Computed values

## Mg2Al2S5 (P-3m1)
r2SCAN+rVV10 results
volume: 20 Å³ per atom

## SnMg$_2$GeP$_4$ (010) (Pc, no. 7)
r2SCAN+rVV10 results
ionization energy: 5.7 eV

## CuLu$_3$SiSe$_7$ (10$\bar{1}$0) (P6$_3$, no. 173), differently terminated
r2SCAN results
surface energy: 0.5 J/m²

## PaSc$_2$CsS$_4$ (P$\bar{6}$m2, no. 187)
r2SCAN results
volume: 23 Å³ per atom